First-principles data

formula & case & method & remark & dissociation energy at 0 K [eV] \\
\hline
the gas-phase dissociation Mo(MeCp)(NO) → Mo(NO) + MeCp & - & B2GP-PLYP-D3(BJ)//ωB97X-D3(BJ) & not checked against measurements; a ground state's spin is unsure; spin-contaminated & 3.80 \\
gas-phase MoF2 fragmenting into MoF and atomic fluorine & - & r²SCAN-D4//ωB97X-D3(BJ) & not checked against measurements & 5.25 \\
gas-phase WF2Cl fragmenting into WFCl and atomic fluorine & - & ωB97M-V//ωB97X-D3(BJ) & not checked against measurements; a ground state's spin is unsure & 5.36 \\
gas-phase dissociation SiH3CH2SiH2Me → SiH2Me + CH2SiH3 & parent molecule: 1,3-disilabutane & B2GP-PLYP-D3(BJ)//ωB97X-D3(BJ) & not checked against measurements & 3.74 \\
gas-phase CFBr2 fragmenting into CBr2 and atomic fluorine & - & B2GP-PLYP-D3(BJ)//ωB97X-D3(BJ) & not checked against measurements & 4.23 \\
the gas-phase dissociation SnFCl2 → SnCl2 + F & - & r²SCAN-D4//ωB97X-D3(BJ) & not checked against measurements & 3.05 \\
gas-phase dissociation NsBu2 → CH3CH2CH(CH3)N + CH3CHCH2CH3 & parent molecule: di-sec-butylaminyl radical & r²SCAN-D4//ωB97X-D3(BJ) & not checked against measurements & 2.92 \\
the gas-phase dissociation Se(vinyl)Cl → Se(vinyl) + Cl & - & r²SCAN-D4//ωB97X-D3(BJ) & not checked against measurements & 2.54 \\
gas-phase dissociation TiCpMe3 → TiCpMe2 + CH3 & - & B2GP-PLYP-D3(BJ)//ωB97X-D3(BJ) & not checked against measurements & 2.47 \\
gas-phase dissociation Et2S2 → CH3CH2SSCH2CH2 + H & parent molecule: diethyl disulfide & r²SCAN-D4//ωB97X-D3(BJ) & not checked against measurements & 4.01 \\
gas-phase dissociation Si(nBu)F3 → Si(nBu)F2 + F & - & ωB97M-V//ωB97X-D3(BJ) & not checked against measurements & 7.07 \\
gas-phase IrOBr4 fragmenting into IrBr4 and atomic oxygen & - & r²SCAN-D4//ωB97X-D3(BJ) & not checked against measurements; a ground state's spin is unsure & 3.49 \\
gas-phase dissociation PH(tBu) → PH + tBu & - & PBE0-D3(BJ)//ωB97X-D3(BJ) & not checked against measurements & 2.48 \\
the gas-phase dissociation BCl(OH2) → BCl + H2O & - & PBE0-D3(BJ)//ωB97X-D3(BJ) & not checked against measurements & 0.14 \\
gas-phase PdO2 fragmenting into PdO and atomic oxygen & - & ωB97M-V//ωB97X-D3(BJ) & not checked against measurements; a ground state's spin is unsure; spin-contaminated & 2.29 \\
the gas-phase dissociation TaCl5(PH3) → TaCl5 + PH3 & - & PBE0-D3(BJ)//ωB97X-D3(BJ) & not checked against measurements & 0.69 \\
gas-phase CCl2I fragmenting into CCl2 and atomic iodine & - & r²SCAN-D4//ωB97X-D3(BJ) & not checked against measurements & 1.82 \\
gas-phase RhF2Cl fragmenting into RhFCl and atomic fluorine & - & PBE0-D3(BJ)//ωB97X-D3(BJ) & not checked against measurements & 2.87 \\
gas-phase HfHF fragmenting into HfH and atomic fluorine & - & CCSD(T)//ωB97X-D3(BJ) & not checked against measurements & 6.77 \\
the gas-phase dissociation GaH3(NH3) → GaH3 + NH3 & - & PBE0-D3(BJ)//ωB97X-D3(BJ) & not checked against measurements & 0.85 \\
gas-phase dissociation TiCl3(OPh) → TiCl2(OPh) + Cl & - & r²SCAN-D4//ωB97X-D3(BJ) & not checked against measurements & 4.26 \\
gas-phase dissociation AlH2(hmds) → AlH2 + hmds & hmds: bis(trimethylsilyl)amido & r²SCAN-D4//ωB97X-D3(BJ) & not checked against measurements & 4.48 \\
the gas-phase dissociation CF3CH=CHF → CF3CCHF + H & parent molecule: (E)-1,3,3,3-tetrafluoropropene & ωB97M-V//ωB97X-D3(BJ) & not checked against measurements & 5.01 \\
gas-phase dissociation InMe2(CF3) → InMe2 + CF3 & - & r²SCAN-D4//ωB97X-D3(BJ) & not checked against measurements & 2.54 \\
gas-phase dissociation ZrCpCl2 → ZrCpCl + Cl & - & ωB97M-V//ωB97X-D3(BJ) & not checked against measurements & 5.18 \\
gas-phase RuOF3 fragmenting into RuOF2 and atomic fluorine & - & B2GP-PLYP-D3(BJ)//ωB97X-D3(BJ) & not checked against measurements & 2.93 \\
gas-phase dissociation Te(SiMe3) → Te + SiMe3 & - & PBE0-D3(BJ)//ωB97X-D3(BJ) & not checked against measurements & 2.93 \\
cleavage of the InF(NH2)–NH2 bond in gas-phase InF(NH2)2 & - & r²SCAN-D4//ωB97X-D3(BJ) & not checked against measurements & 2.69 \\
gas-phase ZrF2Cl fragmenting into ZrFCl and atomic fluorine & - & CCSD(T)//ωB97X-D3(BJ) & not checked against measurements & 6.95 \\
gas-phase dissociation Hf(NMe2)2(OH) → Hf(NMe2)(OH) + NMe2 & - & B2GP-PLYP-D3(BJ)//ωB97X-D3(BJ) & not checked against measurements & 3.77 \\
the gas-phase dissociation TaCl4(NSi2H6) → TaCl3(NSi2H6) + Cl & - & ωB97M-V//ωB97X-D3(BJ) & not checked against measurements & 3.82 \\
the gas-phase dissociation HSO2 → S(O)H + O & - & ωB97M-V//ωB97X-D3(BJ) & not checked against measurements & 3.73 \\